Simulation summary

Formula; Symmetry; System; Method; Result
Ta5Pd; C2/m; -; DFT-PBEsol; volume 17.2 Å³ per atom
Mo3SiC; Cmcm; -; PET-OMAD-S (machine-learned potential); lowest optical phonon at the zone centre (negative if imaginary) 85.04 cm⁻¹
V2TiWS8; Pmm2; -; DFT (LDA); magnetic moment 0.09 μB per atom
Ti8Fe6CoIr; I4/mmm; -; DFT-PBEsol; "elastic constant C13 141.8 GPa; elastic constant C33 352.9 GPa; elastic constant C44 77.43 GPa; largest spin moment on one atom 0.934 μB; Poisson's ratio (Hill average) 0.313; longitudinal speed of sound in a polycrystal 6.458 km/s"
scheelite-type BaWO4; I4_1/a; -1.2% uniaxial strain along [001]; DFT-HSE06; theoretical band gap 6.33 eV
Y2Cd3Si2; C2/m; -; PET-OMat-S (machine-learned potential); volume 21.8 Å³ per atom
C14H20MnN2S10; P-1; -; r2SCAN+D3(BJ); volume 12.8 Å³ per atom
Zr2TiVS8; P-3m1; at 4 GPa; DFT (LDA); largest spin moment on one atom 0.957 μB